When Cd2BeSeTe2 (Imm2) is calculated with DFT (PBEsol), the formation energy is -0.39 eV per atom.